Formula & Symmetry & Case & Theory & Excess relaxation volume of the pair over the two separated defects combined [Å³] & Maximum host-atom displacement [Å] & QTAIM atomic charge q(Cu) [e] & Closest Cu-Ru contact [Å] & Displacement of Cu from the ideal lattice site [Å] & QTAIM atomic charge q(O) [e] \\
\hline
Ru & P63/mmc & Cu_Ru-O_i pair, 96-site supercell, pair separation 2.83 Å, 3 common host neighbors, O coordinated by 4 Ru & r2SCAN & 0.1 & 0.39 & 0.06 & 2.62 & 0.05 & -0.96 \\